Computed values

PtPd6Au in Fm-3m | EAM (force field) | volume 14.9 Å³ per atom
KAuICl in R3m | DFT (LDA) (remark: doubtful) | hole mass (harmonic mean over directions) 1.770 m_e
Mg2SeTe in R-3m, uniaxial strain ∥ [1-100]: -0.5% | SOGGA11 (remark: without LO-TO splitting) | top optical phonon 316 cm⁻¹
ZrPd3Si2 in P6/mmm | DFT-HSE06 (remark: without LO-TO splitting) | top optical phonon 408 cm⁻¹
CSi3 in P-3m1 | DFT (LDA) | calculated band gap 0.00 eV
SrTiN2 in P4/nmm | DFT-PBEsol | energy of formation -1.52 eV per atom
Sr2ZnO2I2 in C2/m | MACE-MPA-0 (machine-learned potential) | lowest optical phonon at the zone centre (negative if imaginary) 52.30 cm⁻¹
Rh2O3(II)-type gallium oxide, (100)-plane biaxial strain: +2% | PET-OMat-S+D3(BJ) (machine-learned potential) | energy relative to the unstrained cell 7.137 meV/atom | mean in-plane stress, positive in tension 5.748 GPa
YGaO2S in P4mm | WC | volume 15.5 Å³ per atom
Mg3CdTeS3 in R3m | rSCAN | volume 25.6 Å³ per atom
ZrNi6Al in P4/mmm, (110)-plane biaxial strain: -1.5% | DFT-PBEsol | lowest optical phonon at the zone centre (negative if imaginary) 144.5 cm⁻¹
Na2TeF6 in P-31m | DFT-PBEsol | mean electronic relative permittivity 2.369 | long-wavelength refractive index (mean over directions) 1.539 | birefringence (extraordinary less ordinary index) 0.006